First-principles data

Compound	Space group	Case	Theory	Remark	Result
zinc-blende AlP	F-43m	F on P's site, with the pure elements as reservoirs	HSE	not checked against measurements	E_form (EF at midgap) -0.84 eV; thermodynamically stable charge state at EF = E_VBM + Eg/2 2 e; defect formation energy ΔHD,q (q = +2, EF = EV) -3.12 eV; defect formation energy ΔHD,q (q = 0, EF = EV) -0.75 eV
2H-MoS₂	#194	substitutional Sb impurity at the S site, with the pure elements as reservoirs	rev-vdW-DF2 with HSE06 band edges	not converged with the cell's size; not checked against measurements	E_form (EF at midgap) 1.90 eV; thermodynamically stable charge state at EF = E_VBM + Eg/2 -1 e
baddeleyite (ZrO₂)	-	substitutional As impurity at the O site, on the 4e site with 3 Zr + 1 O neighbours at a mean 2.21 Å, with the pure elements as reservoirs	rev-vdW-DF2 with HSE06 band edges	not checked against measurements	E_form (EF at midgap) 7.56 eV; thermodynamically stable charge state at EF = E_VBM + Eg/2 1 e
cubic AlAs	-	substitutional Be impurity at the Al site, with the pure elements as reservoirs	rev-vdW-DF2 with HSE06 band edges	not checked against measurements	E_form (EF at midgap) 0.74 eV; thermodynamically stable charge state at EF = E_VBM + Eg/2 -1 e
α-Al₂O₃	#167	substitutional Cu impurity at the Al site, with the pure elements as reservoirs	rev-vdW-DF2 with HSE06 band edges	not checked against measurements	E_form (EF at midgap) 6.48 eV; thermodynamically stable charge state at EF = E_VBM + Eg/2 -1 e
In3AlAs4	P-43m	Ru on Al's site, an ordered alloy, with the pure elements as reservoirs	rev-vdW-DF2 with HSE06 band edges	not checked against measurements	E_form (EF at midgap) 2.38 eV; thermodynamically stable charge state at EF = E_VBM + Eg/2 1 e
4H-SiC	P63mc	Mn on Si's site, on the 2a site with 4 C neighbours at a mean 1.88 Å, with the pure elements as reservoirs	r2SCAN with HSE06 band edges	not checked against measurements	E_form (EF at midgap) 2.88 eV; thermodynamically stable charge state at EF = E_VBM + Eg/2 0.00 e
Cu2O	Pn-3m	S on O's site, with the pure elements as reservoirs	r2SCAN with HSE06 band edges	not converged with the cell's size; not checked against measurements	E_form (EF at midgap) 1.29 eV; thermodynamically stable charge state at EF = E_VBM + Eg/2 0.00 e
triclinic ZrHfO₄	#2	Mg in an interstitial position, an ordered alloy, with the pure elements as reservoirs	r2SCAN with HSE06 band edges	a lower state may be missing; not checked against measurements	E_form (EF at midgap) -0.66 eV; thermodynamically stable charge state at EF = E_VBM + Eg/2 2 e
tetragonal GeSi₃	#115	H in an interstitial position, an ordered alloy, with the pure elements as reservoirs	HSE	a lower state may be missing; not checked against measurements	E_form (EF at midgap) 1.40 eV; thermodynamically stable charge state at EF = E_VBM + Eg/2 1 e; defect formation energy ΔHD,q (q = +1, EF = EV) 0.93 eV; defect formation energy ΔHD,q (q = -1, EF = EV) 2.09 eV
rutile SnO₂	#136	substitutional Si impurity at the O site, with the pure elements as reservoirs	r2SCAN with HSE06 band edges	an unsure finite-size correction; not checked against measurements	E_form (EF at midgap) 0.40 eV; thermodynamically stable charge state at EF = E_VBM + Eg/2 4 e
wurtzite CdS	P63mc	As on S's site, with the pure elements as reservoirs	r2SCAN+rVV10 with HSE06 band edges	not checked against measurements	E_form (EF at midgap) 2.52 eV; thermodynamically stable charge state at EF = E_VBM + Eg/2 -1 e
monoclinic Al₃YN₄	#8	F in an interstitial position, an ordered alloy, with the pure elements as reservoirs	HSE	a lower state may be missing; not checked against measurements	E_form (EF at midgap) -2.37 eV; thermodynamically stable charge state at EF = E_VBM + Eg/2 -1 e; defect formation energy ΔHD,q (q = -1, EF = EV) -0.50 eV
rutile TiO₂	#136	substitutional Zn impurity at the Ti site, with the pure elements as reservoirs	HSE	a hybrid suits this metal reservoir poorly; not checked against measurements	E_form (EF at midgap) 6.58 eV; thermodynamically stable charge state at EF = E_VBM + Eg/2 -2 e; defect formation energy ΔHD,q (q = -2, EF = EV) 9.98 eV
tetragonal GeO₂	-	substitutional B impurity at the O site, with the pure elements as reservoirs	HSE	an unsure finite-size correction; not checked against measurements	E_form (EF at midgap) 3.09 eV; thermodynamically stable charge state at EF = E_VBM + Eg/2 5 e; defect formation energy ΔHD,q (q = +5, EF = EV) -6.43 eV
cubic BAs	-	substitutional Ge impurity at the B site, with the pure elements as reservoirs	HSE	not checked against measurements	E_form (EF at midgap) 2.06 eV; thermodynamically stable charge state at EF = E_VBM + Eg/2 1 e; defect formation energy ΔHD,q (q = +1, EF = EV) 1.15 eV
macedonite (TiPbO₃)	-	Mo in an interstitial position, with the pure elements as reservoirs	r2SCAN with HSE06 band edges	a lower state may be missing; an unsure finite-size correction; not checked against measurements	E_form (EF at midgap) 2.35 eV; thermodynamically stable charge state at EF = E_VBM + Eg/2 4 e
zinc-blende InP	F-43m	Hf on In's site, with the pure elements as reservoirs	rev-vdW-DF2 with HSE06 band edges	not checked against measurements	E_form (EF at midgap) -0.55 eV; thermodynamically stable charge state at EF = E_VBM + Eg/2 1 e
wurtzite AlN	#186	substitutional Cl impurity at the N site, with the pure elements as reservoirs	r2SCAN with HSE06 band edges	not converged with the cell's size; not checked against measurements	E_form (EF at midgap) 3.63 eV; thermodynamically stable charge state at EF = E_VBM + Eg/2 2 e
zinc-blende ZnSe	F-43m	Ge on Zn's site, with the pure elements as reservoirs	rev-vdW-DF2 with HSE06 band edges	not checked against measurements	E_form (EF at midgap) 1.95 eV; thermodynamically stable charge state at EF = E_VBM + Eg/2 0.00 e
rhombohedral Sb₂Te₃	-	substitutional Si impurity at the Sb site, with the pure elements as reservoirs	rev-vdW-DF2 with HSE06 band edges	an unsure finite-size correction; not checked against measurements	E_form (EF at midgap) 0.46 eV; thermodynamically stable charge state at EF = E_VBM + Eg/2 -1 e
t-Te	-	P in an interstitial position, with the pure elements as reservoirs	r2SCAN+rVV10 with HSE06 band edges	an unsure finite-size correction; a lower state may be missing; not checked against measurements	E_form (EF at midgap) 2.10 eV; thermodynamically stable charge state at EF = E_VBM + Eg/2 1 e
cristobalite-like GeSe₂	#122	substitutional Zn impurity at the Ge site, with the pure elements as reservoirs	r2SCAN+rVV10 with HSE06 band edges	not checked against measurements	E_form (EF at midgap) 0.33 eV; thermodynamically stable charge state at EF = E_VBM + Eg/2 -2 e
HfO2	Pca21	interstitial Na, with the pure elements as reservoirs	r2SCAN with HSE06 band edges	a lower state may be missing; not checked against measurements	E_form (EF at midgap) 2.42 eV; thermodynamically stable charge state at EF = E_VBM + Eg/2 1 e